Computed values

Calculations on an isolated sheet of ordered SbOCl0.5Br0.5 (uniaxial strain εyy = +2.4%, y in-plane and ⊥ shortest lattice vector) with DFT (LDA) yield an IP of 7.2 eV.
With DFT (LDA), we obtain for an isolated sheet of GaP an IP of 5.5 eV.
With DFT (PBE), we obtain for an isolated sheet of PbO (uniaxial strain of +6% in the sheet plane, transverse to the shortest primitive vector, no Poisson relaxation) an IP of 4.4 eV.
With rev-vdW-DF2, we obtain for an isolated sheet of ordered Sn0.5Ge0.5Se (remark: doubtful: the k-points may have missed a band edge, or a crossing of bands) an IP of 5.0 eV.
Calculations on a sheet of Sb2Ge3O9 (+0.5% uniaxial strain in its plane, at right angles to a shortest lattice vector) with DFT (r2SCAN) yield an IP of 6.7 eV.
Calculations on an isolated sheet of CaCl2 (uniaxial strain εyy = +3%, y in-plane and ⊥ shortest lattice vector) with r²SCAN+D3(BJ) yield an IP of 8.5 eV.
Calculations on an isolated sheet of BiCl3 (uniaxial strain εyy = +0.8%, y in-plane and ⊥ shortest lattice vector) with revPBE yield an IP of 7.7 eV.
Calculations on an isolated sheet of ZrSnS2Se2 (under an in-plane biaxial strain of +3%) with RPBE yield an IP of 5.9 eV.
With DFT (LDA), we obtain for a sheet of GeSe (remark: doubtful) an IP of 6.1 eV.
Calculations on an isolated sheet of ZrAsBr (under an in-plane biaxial strain of +4%) with DFT (PBEsol) (remark: doubtful) yield an IP of 6.4 eV.
With r²SCAN+D3(BJ), we obtain for a sheet of SnSiS2Se2 (remark: doubtful) an IP of 6.3 eV.
With DFT (r2SCAN), we obtain for an isolated sheet of GaAsP2 (remark: doubtful) an IP of 5.8 eV.
Calculations on an isolated sheet of SnSSe with hybrid DFT (HSE06) (remark: doubtful) yield an IP of 6.5 eV.
Calculations on an isolated sheet of SnPtS4 with DFT (PBE) yield an IP of 6.1 eV.
With DFT (r2SCAN), we obtain for an isolated sheet of HfSnS4 an IP of 6.9 eV.
Calculations on an isolated sheet of Sn3CdO4 (with the lattice vectors of Sn3ZnO4) with DFT (PBE) (remark: doubtful) yield an IP of 5.3 eV.